1. triclinic ZrBe8Sn7As12P4 (space group #1), (010) slab: r2SCAN meta-GGA (remark: may be polar) γ_surf 1.00 J m⁻²
2. tetragonal TiTa8 (space group #139), (110) slab: r2SCAN meta-GGA γ_surf 2.42 J m⁻²
3. Sr4RuO6 (space group R-3c), (12-32) surface: r2SCAN meta-GGA γ_surf 1.11 J m⁻²
4. rhombohedral Hf2CN (space group #166), (01-18) slab: r2SCAN meta-GGA γ_surf 1.77 J m⁻²
5. hexagonal In2Bi (space group #194), (0001) slab: RPBE γ_surf 0.20 J m⁻²
6. orthorhombic MoBe (space group #63), (041) slab: r2SCAN meta-GGA γ_surf 3.38 J m⁻²
7. rhombohedral Hf5Tl2C3 (space group #166), (01-15) slab: r2SCAN meta-GGA γ_surf 2.03 J m⁻²
8. Sr2CoNbO6 (space group Fm-3m), (311) surface, no spin: r2SCAN+U (remark: may be polar) γ_surf 2.13 J m⁻²
9. LaNbGe3 (space group P63/mmc), (10-10) surface: r2SCAN+rVV10 γ_surf 1.26 J m⁻²
10. tetragonal GaPb2Sb (space group #122), (211) slab: r2SCAN+rVV10 γ_surf 0.53 J m⁻²
11. orthorhombic rubidium metavanadate (space group #57), (130) slab: r2SCAN meta-GGA γ_surf 0.31 J m⁻²
12. SrIr2O6 (space group P-31m), (2-1-14) surface: r2SCAN meta-GGA γ_surf 0.92 J m⁻²
13. monoclinic Ta11RuSi24 (space group #5), (11-2) slab: GGA-PBEsol γ_surf 2.18 J m⁻²
14. orthorhombic Nb2Al3 (space group #43), (331) slab: r2SCAN meta-GGA γ_surf 2.02 J m⁻²
15. TiNb2O7 (space group Cm), (40-1) surface: r2SCAN meta-GGA (remark: may be polar) γ_surf 1.07 J m⁻²
16. triclinic Mg8Hg3CdSe12 (space group #1), (10-1) slab: r2SCAN meta-GGA γ_surf 0.40 J m⁻²
17. monoclinic ScGa7Al24N32 (space group #8), (010) slab: r2SCAN meta-GGA γ_surf 2.40 J m⁻²
18. Nb5Ga3 (space group I4/mcm), (112) surface: r2SCAN meta-GGA γ_surf 2.30 J m⁻²
19. MgTiGa2 (space group P4/mmm), (111) surface: r2SCAN meta-GGA γ_surf 1.13 J m⁻²
20. orthorhombic nickel arsenate (space group #64), (130) slab: r2SCAN+U γ_surf 1.19 J m⁻²
21. orthorhombic YPdCu (space group #51), (013) slab: r2SCAN meta-GGA γ_surf 1.24 J m⁻²
22. Cu3Nb2O8 (space group P-1), (112) surface: r2SCAN+rVV10 γ_surf 1.01 J m⁻²
23. monoclinic KPrMo2O8 (space group #15), (001) slab: r2SCAN meta-GGA γ_surf 0.46 J m⁻²
24. tetragonal KNaGdTaO5 (space group #129), (201) slab: r2SCAN meta-GGA γ_surf 0.77 J m⁻²
25. cubic Ti3Nb13 (space group #221), (100) slab: r2SCAN meta-GGA γ_surf 2.20 J m⁻²
26. monoclinic Ca2Sn3O8 (space group #12), (31-1) slab: r2SCAN meta-GGA γ_surf 0.98 J m⁻²
27. Ca32Ti7MoN32 (space group P1), (111) surface: r2SCAN meta-GGA (remark: may be polar) γ_surf 1.08 J m⁻²
28. orthorhombic LiRh3 (space group #44), (021) slab: r2SCAN meta-GGA γ_surf 2.16 J m⁻²
29. hexagonal Ba3ZrTi2O9 (space group #194), (11-20) slab: r2SCAN meta-GGA γ_surf 1.30 J m⁻²
30. hexagonal Y3Sc2Sb3 (space group #193), (10-10) slab: r2SCAN+rVV10 γ_surf 1.09 J m⁻²
31. tetragonal Pr2HoSi2 (space group #127), (100) slab: r2SCAN meta-GGA γ_surf 1.20 J m⁻²
32. CaNiGe2O6 (space group C2/c), (22-1) surface: r2SCAN meta-GGA γ_surf 1.06 J m⁻²